Simulation summary

When orpiment (As2S3) (temp. 600 K) is calculated with r²SCAN+rVV10, the median group velocity of heat-carrying phonons along the direction of lowest thermal conductivity is 1.3 km s⁻¹ and the κ-weighted median phonon lifetime for transport along the least conductive direction is 8.5 ps.
When rhombohedral Cr4SnSe8 in R-3m, No. 166 (temp. 300 K) is calculated with r2SCAN meta-GGA, the median group velocity of heat-carrying phonons along the direction of lowest thermal conductivity is 1.0 km s⁻¹ and the κ-weighted median phonon lifetime for transport along the least conductive direction is 18 ps.